First-principles data

compound  space group  case  theory  V/N [Å³/atom]
Sr-Cu-Zn-Ga compound SrCuZn2Ga  Imm2  -  HSE12+SOC  20.2
TiAl2Si  Cmcm  -  PET-MAD-S 1.6 (machine-learned potential)  15.3
MgCdGe2As4  I-4  at 3 GPa  SCAN  23.7
Br3ClSn  Cc  -  HSE06+D3(BJ)  29.7
HfS2Se2Sn  P-3m1  -  rev-vdW-DF2  23.9
Ti6N (titanium nitride)  Cmmm  -  PBEsol+U  15.5
CHfSbZr  P-6m2  -  r²SCAN+D3(BJ)-ATM+SOC  17.5
CaMgO2 (calcium magnesium oxide)  Pmmn  +2.4% (001) biaxial strain  r²SCAN+D3(BJ)-ATM  11.9